compound & symmetry & functional & result \\
\hline
Sr2RhRuO6 & R-3 & r2SCAN & elastic modulus c$_{11}$ 278 GPa; elastic modulus c$_{12}$ 161 GPa; elastic modulus c$_{13}$ 127 GPa; elastic modulus c$_{33}$ 248 GPa; elastic modulus c$_{44}$ 71.8 GPa; elastic modulus c$_{14}$ 4.0 GPa \\
tetragonal Ba$_2$OF$_2$ & P4$_2$/mcm, No. 132 & r2SCAN & linear pressure coefficient of E$_g$ -34.0 meV/GPa; computed volumetric deformation potential of the energy gap 1.09 eV; computed rate of change of the minimum vertical gap with the natural logarithm of volume 1.31 eV; hydrostatic bulk modulus 32.1 GPa \\
AgAuBr4 & C2/c & r2SCAN+rVV10 & mean atomic volume 27.5 Å^3/atom \\
Ba2Au5Ga3 & P-4m2 & r2SCAN & mean atomic volume 23.3 Å^3/atom \\
monoclinic Zr$_3$Zn$_4$Ga$_2$ & C2/m, No. 12 & r2SCAN & shortest Zn–Zn distance 2.43 angstrom; first-neighbor distance r(Zn–Ga) 2.47 angstrom; first-neighbor distance r(Zr–Zn) 2.92 angstrom \\
orthorhombic Cr$_2$O(PO$_4$)$_2$ & Pnma, No. 62 & r2SCAN+U & magnetization 0.29 T; P(E$_F$) 100 % \\
hexagonal BaCaSe$_2$ & P6$_3$/mmc, No. 194 & r2SCAN+rVV10 & first-neighbor distance r(Ca–Se) 3.00 angstrom; first-neighbor distance r(Ba–Se) 3.25 angstrom \\
RhPtZn3Sn2 & P63/mmc & r2SCAN & 4d-projected electron count per Rh site in the occupied bands 8.8; occupied Rh 4d band center relative to the Fermi level -2.55 eV; 5d-projected electron count per Pt site in the occupied bands 9.1; occupied Pt 5d band center relative to the Fermi level -3.82 eV; 3d-projected electron count per Zn site in the occupied bands 10; occupied Zn 3d band center relative to the Fermi level -7.51 eV \\